Computed values

Sc<sub>2</sub>MnIr<sub>2</sub>NiAl<sub>2</sub> (space group P-4m2) by PBEsol+SOC → D(E) averaged from about 0.2 eV below to about 0.2 eV above E<sub>F</sub> 0.746 states/eV per atom, max. atomic spin moment m<sub>s</sub> 1.947 μB, maximum absolute local orbital moment 0.091 μB
Ti<sub>2</sub>Pd<sub>3</sub>NiGe<sub>3</sub> (space group Amm2) by optB88-vdW → D(E) averaged from about 0.2 eV below to about 0.2 eV above E<sub>F</sub> 0.947 states/eV per atom
ZrRhPdAg (space group Pmmm), on the lattice of ZrRhPdCu by DFT-HSE06 → D(E) averaged from about 0.2 eV below to about 0.2 eV above E<sub>F</sub> 0.146 states/eV per atom
Hf2ScN (space group R3m) by vdW-DF2 → D(E) averaged from about 0.2 eV below to about 0.2 eV above E<sub>F</sub> 0.850 states/eV per atom, Fermi velocity averaged over the Fermi surface 2.327 10⁵ m/s
CrNi<sub>3</sub> (space group Pmmm), +1.5% biaxial strain in (001), no Poisson relaxation by optB86b-vdW (remark: doubtful: the cells may be in different spin or electronic states, so their differences needn't come from the stated change) → D(E) averaged from about 0.2 eV below to about 0.2 eV above E<sub>F</sub> 1.357 states/eV per atom
La<sub>3</sub>Mg<sub>4</sub>Sc (space group P4/mmm) by PBEsol+U+SOC → D(E) averaged from about 0.2 eV below to about 0.2 eV above E<sub>F</sub> 1.034 states/eV per atom
Ca<sub>2</sub>Pd<sub>2</sub>Sn<sub>3</sub>Pb (space group Cm) by DFT-PBEsol → D(E) averaged from about 0.2 eV below to about 0.2 eV above E<sub>F</sub> 0.367 states/eV per atom
Ti5W4Al (space group P4/mmm) by DFT-r2SCAN → D(E) averaged from about 0.2 eV below to about 0.2 eV above E<sub>F</sub> 1.174 states/eV per atom, G<sub>Hill</sub> 49.13 GPa, modulus of elasticity (Hill average) 134.7 GPa, single-crystal elastic constant C11 228.7 GPa, single-crystal elastic constant C12 148.1 GPa, single-crystal elastic constant C13 145.4 GPa